We ran DFT-r2SCAN on VSb2 (I4/mcm) and found that its product of resistivity and electron mean free path along the least favourable axis is 39.8 ×10⁻¹⁶ Ω m².

When CsRbBe2As2 (Cm) is calculated with r2SCAN+rVV10, the mean Cs Bader volume is 36.7 Å3, the mean Rb Bader volume is 29.8 Å3, the mean Be Bader volume is 3.2 Å3 and the mean As Bader volume is 45.7 Å3.

We ran DFT-r2SCAN on Sc3CoGa3Sn2 (P-62m) and found that its Sc 3d contribution to N(EF) in states per eV per Sc atom is 0.56, its Co 3d contribution to N(EF) in states per eV per Co atom is 0.67, its Ga 4s contribution to N(EF) in states per eV per Ga atom is 0.041, its Ga 4p contribution to N(EF) in states per eV per Ga atom is 0.13, its Sn 5s contribution to N(EF) in states per eV per Sn atom is 0.015 and its Sn 5p contribution to N(EF) in states per eV per Sn atom is 0.12.

When Eu2RhCuIn4 (Amm2) is calculated with DFT-r2SCAN, the principal EFG component Vzz at the Rh site is 6.37 ×10²¹ V/m², the η of the EFG at Rh is 0.43, the principal EFG component Vzz at the Cu site is -1.66 ×10²¹ V/m², the η of the EFG at Cu is 0.46, the Cu quadrupolar coupling magnitude is 8.81 MHz and the highest zero-field quadrupole resonance frequency of the Cu nuclei is 4.56 MHz.

We ran DFT-r2SCAN on Mg2Zr2Zn15 (R-3m) and found that its Zr quadrupolar coupling magnitude is 4.22 MHz and its highest zero-field quadrupole resonance frequency of the Zr nuclei is 1.27 MHz.

When Ba4Pd3Cu (Pmm2) is calculated with DFT-r2SCAN, the Ba 5p PDOS per atom integrated over occupied states is 6.0, the EF-referenced center of mass of the occupied Ba 5p partial DOS is -14.12 eV, the Pd 4d PDOS per atom integrated over occupied states is 9.7, the EF-referenced center of mass of the occupied Pd 4d partial DOS is -2.68 eV, the Cu 3d PDOS per atom integrated over occupied states is 9.9 and the EF-referenced center of mass of the occupied Cu 3d partial DOS is -2.81 eV.

We ran DFT-r2SCAN on NbGe2 (Fddd) and found that its 11 component of the elastic stiffness tensor in Voigt notation is 301 GPa, its 12 component of the elastic stiffness tensor in Voigt notation is 70.9 GPa, its 13 component of the elastic stiffness tensor in Voigt notation is 99.5 GPa, its 22 component of the elastic stiffness tensor in Voigt notation is 190 GPa, its 23 component of the elastic stiffness tensor in Voigt notation is 93.1 GPa and its 33 component of the elastic stiffness tensor in Voigt notation is 370 GPa.

We ran r2SCAN + spin-orbit coupling on RaSrHfSnO6 (F-43m) and found that its spin-orbit splitting energy Δ0 of the valence band is 0.018 eV, its hole-band spin splitting is 0.00 meV and its conduction-band spin splitting is 0.00 meV.

When Sr3GeN3 (R-3) is calculated with DFT-r2SCAN, the me* in the ab plane is 0.79 m_e and the c-axis electron effective mass is 1.7 m_e.

When Ta2Co3Rh3 (Pmmm) is calculated with DFT-r2SCAN, the imaginary part of the dielectric constant due to interband transitions at 3 eV is 32 and the imaginary part of the dielectric constant due to interband transitions at 5 eV is 10.

We ran DFT-r2SCAN on KLuS2 (R-3m) and found that its mean K Bader volume is 20.7 Å3, its mean Lu Bader volume is 13.9 Å3 and its mean S Bader volume is 32.1 Å3.

When Ta2NbSb (Ama2) is calculated with DFT-r2SCAN (remark: metallic, and in good metals electrons carry most of the heat), the electron thermal conductivity ke at 300 K (WF law) is 11 W m-1 K-1, the Pugh's ductility index (B/G) is 2.11, the longitudinal sound velocity vL is 4.92 km/s, the shear sound velocity is 2.65 km/s, the mean acoustic wave velocity is 2.96 km/s, the Debye temperature is 334 K and the minimum lattice thermal conductivity κ_min is 0.82 W m-1 K-1.

We ran r2SCAN+rVV10 on CsGdZnPo3 (Cmcm) and found that its mean Cs Bader volume is 39.6 Å3, its mean Gd Bader volume is 19.4 Å3, its mean Zn Bader volume is 18.2 Å3 and its mean Po Bader volume is 50.4 Å3.

We ran DFT-r2SCAN on FeNi2Zn (Pmmm) and found that its imaginary part of the dielectric constant due to interband transitions at 0.5 eV is 35, its imaginary part of the dielectric constant due to interband transitions at 0.75 eV is 22, its imaginary part of the dielectric constant due to interband transitions at 1 eV is 18, its imaginary part of the dielectric constant due to interband transitions at 1.25 eV is 19, its imaginary part of the dielectric constant due to interband transitions at 1.5 eV is 20 and its imaginary part of the dielectric constant due to interband transitions at 2 eV is 19.

When CsAuI2Br2 (P2_1/c) is calculated with DFT-HSE06, the computed smallest direct band-gap energy Eg,dir is 1.75 eV, the computed electronic band gap Eg with SOC included is 1.52 eV and the computed smallest direct gap including spin–orbit coupling (SOC) is 1.61 eV.

When Fe3Ni2 (Pmna) is calculated with DFT-r2SCAN, the E_f is -0.01 eV per atom.

We ran r2SCAN+rVV10 on Sb2F7 (P2_1/m) and found that its band gap pressure coefficient is -152 meV/GPa, its computed band-gap deformation potential dE_g/d ln V is 3.88 eV, its computed logarithmic volume derivative of the minimum direct bandgap is 3.42 eV and its modulus of hydrostatic compression is 25.6 GPa.

When C24H26O6S2 (P-1) is calculated with r2SCAN+rVV10, the C 2p PDOS per atom integrated over occupied states is 2.8, the band center ε_2p − E_VBM of occupied C states is -4.67 eV, the H 1s PDOS per atom integrated over occupied states is 0.6, the band center ε_1s − E_VBM of occupied H states is -5.61 eV, the O 2p PDOS per atom integrated over occupied states is 4.7 and the band center ε_2p − E_VBM of occupied O states is -3.63 eV.

When V8Ga (Fmmm) is calculated with DFT-r2SCAN, the logarithmic derivative of the magnetic moment with respect to volume is 4.42 and the modulus of hydrostatic compression is 154 GPa.

When SrZrN2 (I4_1/amd) is calculated with DFT-HSE06, the computed bandgap is 0.74 eV.

When Mo4Mn2Zn3C3 (C2/c) is calculated with DFT-r2SCAN, the Drude plasma frequency is 2.54 eV, the r.m.s. Fermi speed is 2.53 ×10⁵ m/s, the ρ0 × λ is 20.9 ×10⁻¹⁶ Ω m², the minimum plasma energy ħω_p is 1.75 eV, the highest plasma frequency ωp in any direction is 2.88 eV and the resistivity scaling figure of merit ρλ for the best axis is 16.6 ×10⁻¹⁶ Ω m².

When Ca2Pd3Ge2 (Pmma) is calculated with DFT-r2SCAN, the abs. cross section per particle volume (small sphere in water, 400–700 nm) is 28 μm²/μm³ and the abs. cross section per particle volume (small sphere in water, 700–1350 nm) is 4.4 μm²/μm³.

When Y2Au3Al6 (P-62m) is calculated with DFT-r2SCAN, the Drude plasma frequency is 3.86 eV, the r.m.s. Fermi speed is 4.77 ×10⁵ m/s, the ρ0 × λ is 17.5 ×10⁻¹⁶ Ω m², the minimum plasma energy ħω_p is 3.36 eV, the highest plasma frequency ωp in any direction is 4.72 eV and the resistivity scaling figure of merit ρλ for the best axis is 10.5 ×10⁻¹⁶ Ω m².

When HfZrSi2 (Pmc2_1) is calculated with DFT-r2SCAN, the Drude plasma frequency is 2.80 eV, the r.m.s. Fermi speed is 5.05 ×10⁵ m/s, the ρ0 × λ is 32.8 ×10⁻¹⁶ Ω m², the minimum plasma energy ħω_p is 2.76 eV, the highest plasma frequency ωp in any direction is 2.83 eV and the resistivity scaling figure of merit ρλ for the best axis is 31.3 ×10⁻¹⁶ Ω m².

When Sr2Ag2Zn3 (C2/m) is calculated with DFT-r2SCAN, the Ag 4d PDOS per atom integrated over occupied states is 9.9, the EF-referenced center of mass of the occupied Ag 4d partial DOS is -5.08 eV, the Zn 3d PDOS per atom integrated over occupied states is 10 and the EF-referenced center of mass of the occupied Zn 3d partial DOS is -7.51 eV.

We ran r2SCAN+rVV10 on C14H17BrCl2N2S (P-1) and found that its n-type DOS effective mass is 5.2 m_e, its NC (300 K) is 3e+20 cm⁻³, its energy offset of the second conduction band from the first is 0.02 eV, its hole mass is 17 m_e, its hole DOS mass mdh is 12 m_e and its effective density of states in the valence band at 300 K is 1.1e+21 cm⁻³.

We ran r2SCAN+rVV10 on Cu2SiTe4 (P-42m) and found that its E_f is -0.04 eV per atom.

We ran DFT-r2SCAN on Hf6ZnSb2 (P-62m) and found that its mean Hf Bader volume is 18.2 Å3, its mean Zn Bader volume is 20.2 Å3 and its mean Sb Bader volume is 29.8 Å3.

When Ni2TiIn (P4/mmm) is calculated with DFT-r2SCAN, the product of resistivity and electron mean free path along the least favourable axis is 24.1 ×10⁻¹⁶ Ω m².

We ran DFT-r2SCAN on Ti2NbNi (P4/mmm) and found that its computed bandgap is 0.00 eV.

We ran r2SCAN+U+rVV10 on LiMnIn2Cl5 (Cmc2_1) and found that its energy offset ΔE to the next same-spin valence band is 0.38 eV.

When CaAc2H8 (Immm) is calculated with DFT-r2SCAN, the E above hull is 6 meV atom⁻¹, the E_coh is 3.20 eV per atom, the density ρ is 5.89 g/cm³ and the SOC-corrected formation energy is -0.668 eV per atom.